Task: estimate the rev-vdW-DF2 result for AlHF on Al-terminated NiAl(100) (remark: this method missed its lab check).
Answer: formation energy referenced to solid aluminum and HF gas -2.63 eV

Q: What does HSE06 on r2SCAN geometries give for Br-doped CdTe (F-43m, 4.5×10²⁰ cm⁻³, 3.12% of Te sites substituted) (periodic array of neutral dopants, at the undoped r2SCAN+rVV10 lattice, no spin-orbit coupling) (remark: this method missed its lab check; the sampled k-points may miss some valleys)?
A: The blue shift of the absorption edge of the undoped host at the same electron concentration in jellium is 1.110 eV, the optical mass m_opt with the donors replaced by host atoms and jellium at the same free-electron count is 0.338 m₀ and the intraband plasma frequency of the pure host at equal electron doping with a homogeneous neutralizing background is 1.36 eV.

Q: What does DD-r2SCAN give for a defect pair of a Ba-for-Hf substitution and a Ba-for-Hf substitution in m-hafnium oxide (in its lowest form at each charge) (remark: not checked against measurements)?
A: The relaxation volume ΔV_rel of the -4 charge state, Fermi energy at the valence band edge is 23.3 Å³, the relaxation volume (charge state -4, electron reservoir at the CBM) is 18.3 Å³, the change in formation energy per unit tensile biaxial strain in the (001) plane for charge state -4 with the Fermi level at the valence band maximum is -836 meV/% and the strain coefficient of the formation energy for uniaxial stress along [100], tension positive, charge state q = -4, E_F = VBM is -250 meV/%.

Q: What does PBEsol on HSE06 geometries give for a defect pair of a Mg-for-Al substitution and a Ge-for-Al substitution in α-alumina (charge -1, spin 1/2, about C3 symmetry, nucleus: Al with 6 O at 1.83 to 1.99 Å, 2.83 Å from the atom with the most spin, mean of 3 alike) (remark: this charge is never the stable one)?
A: The aluminum-27 nuclear quadrupole coupling eQV_zz/h is 2.91 MHz and the site spin magnetisation (Voronoi-cell integration) is 0.000 electrons.

Q: What does r2SCAN+rVV10 give for the band of the bend of CH bonded to two C and Mo (the lower in wavenumber of 2 such; one mode per cell) at the reacting site after the step RuCp2 → Ru(C5H5)* + C5H5* on uncovered (110) face of molybdenum (1.1 nm² cell) (remark: such values missed their lab check in r2SCAN+rVV10; the product may have lower forms)?
A: The harmonic frequency ω is 663 cm^-1 and the harmonic freq. (deuterated, H → D) is 474 cm^-1.

Task: estimate the harmonic transition-state theory on rev-vdW-DF2 result for the reaction Ru(CH2CHCHCH2)(PhEt)* → Ru(CH2CHCHCH)(PhEt)* + H* on Ru(10-15) precovered with 1.2 PhEt per nm² (1.69 nm² cell, PhEt: ethylbenzene) (remark: this method missed its lab check on clean surfaces' barriers; may be too fast, as any rise to the separated fragments isn't counted).
Answer: log10 of the reactive sticking coefficient at 300 °C, neglecting site blocking by the layer 0.0

Q: What does r2SCAN+rVV10 give for polar orthorhombic (Pca21) HfO2 with Gd on 12.5% of the cation sites and compensating vacancies on 3.12% of the O sites (clamped to the polar phase's (111) plane at 0% biaxial strain, in its own lowest orientation, one quasi-random Hf28Gd4O62 cell) (remark: not checked against measurements)?
A: The shortest edge length of the pseudo-cubic unit cell is 5.074 Å, the middle pseudocubic lattice parameter is 5.125 Å and the largest pseudocubic lattice parameter is 5.250 Å.

Task: estimate the HSE06 on r2SCAN geometries result for a Ga atom (neighbours O at 1.84, 1.85 and 1.89 Å; H at 1.57 Å; nearest metal Ga at 2.95 Å; 1.57 Å from the defect) at an O vacancy holding one H (charge -1; as H on metal; the missing O was bonded to 3 Ga; nearest metals Ga at 1.4 Å, Ga at 1.9 Å, Ga at 2.0 Å, Ga at 3.2 Å and Ga at 3.5 Å) in amorphous In-Ga oxide (In:Ga = 1:5) (remark: such values missed their lab check; a learned potential made the glass; metals trap two of the electrons, and in HSE06 such forms are almost never as stable as charge +1).
Answer: ⁷¹Ga quadrupolar coupling constant C_Q -19.5 MHz and quadrupolar asymmetry 0.60

Q: What does PBE0-D3(BJ)//ωB97X-D3(BJ) give for the gas-phase dissociative electron attachment e⁻ + Si(GeH3)(NMe2)3 → Si(GeH3)(NMe2)2 + NMe2⁻ (remark: not checked against measurements)?
A: The 0 K thermochemical threshold energy is 3.36 eV.

Task: estimate the LAK on r2SCAN geometries result for a Zn atom (bonded to 4 O; 2.69 Å from the defect) at an O vacancy holding two H (charge +2; as one H on metal and a hydroxyl; the missing O was bonded to 2 Ga and 2 Zn; nearest metals Ga at 1.9 Å, Zn at 1.9 Å, Ga at 2.4 Å, Zn at 2.5 Å and Zn at 3.3 Å) in amorphous Ga-Zn oxide (Ga:Zn = 2:1) (remark: such values missed their lab check; a learned potential made the glass).
Answer: ⁶⁷Zn NMR quadrupolar coupling parameter C_Q 14.5 MHz

Q: What does rev-vdW-DF2 on r2SCAN+rVV10 geometries give for one Ar atom in vitreous GeSe (at one cell's bottleneck, centred 2.47 Å from the nearest atom of the undisturbed glass, closest contact Ar to Se 3.08 Å) (remark: not checked against measurements; a learned potential made the glass; bonds of the glass change; what the saddle joins is unconfirmed; the barrier is only a lower bound for its path; a lower path may be missing)?
A: The activation energy of permeability (peak of the lowest-barrier path across the glass, gas-phase reference) is 1.68 eV and the activation energy for diffusion, from the most stable site to the top of the easiest path through the glass is 1.35 eV.

Q: What does RPBE give for CO adsorbate on a clean IrO2(110) substrate (coverage 0.83 per nm², intact) (remark: the thin slab distorts)?
A: The shortest bond length between an C atom of the adsorbate and an Ir atom of the surface is 1.86 Å.